In2GeSe (space group I-42d), substitutional nitrogen impurity at the selenium site
functional: HSE06
acceptor ionization energy (1-/0): 0.04 eV
(1-/0) CTL below the CBM: 0.45 eV

BaSb2F12 (space group P-1)
functional: r2SCAN+rVV10
nearest-neighbour Sb–F distance: 1.85 angstrom
nearest-neighbour Ba–F distance: 2.76 angstrom

BaGa2O3S (space group Imm2), (0 1 0) slab, terminated by 2 O over 2 Ga, from the bulk band edges
functional: r²SCAN
ionisation energy: 7.13 eV

Ta2FePtSn2 (space group I-42d), substitutional gallium impurity at the tin site, in the growth that favours it most
functional: r2SCAN with HSE06 band edges
midgap formation energy: 0.56 eV